Simulation summary

## TlPb2PuBr8 in P2/m
r2SCAN+rVV10 results
computed energy gap: 1.0 eV